## Mn5Sc2S8 [I-4m2]
DFT (r2SCAN) results
ρ: 3.00 g/cm³
formation energy ΔE_cp relative to the most competing phases: 141 meV atom⁻¹
atomization energy per atom: 4.53 eV/atom

## NaAgAs2Se4 [Pc]
DFT (r2SCAN) results
ρ: 4.85 g/cm³
formation energy ΔE_cp relative to the most competing phases: 19 meV atom⁻¹
atomization energy per atom: 2.86 eV/atom

## SOF2 [Cm]
r2SCAN+rVV10 results
ρ: 2.24 g/cm³
formation energy ΔE_cp relative to the most competing phases: 17 meV atom⁻¹
atomization energy per atom: 3.56 eV/atom

## Ti3Be7Si2 [Cm]
DFT (r2SCAN) results
ρ: 3.40 g/cm³
atomization energy per atom: 4.53 eV/atom
density of states at the Fermi level: 0.204 per eV per atom